Ba₂Al₃FeO₈ (space group No. 143)
functional: PBEsol
volume per atom: 15 Å³/atom

InGa₂BP₄ (space group No. 111)
functional: PBEsol
volume per atom: 19 Å³/atom